Simulation summary

| formula | system | theory | shortest adsorbate–surface H–Ru distance [Å] |
|---|---|---|---|
| SiMe3(NMe2) adsorbed on Ru(0001), with a quarter layer of O in hcp hollows (2×2) | coverage 0.99 per nm², intact | rev-vdW-DF2 | 1.91 |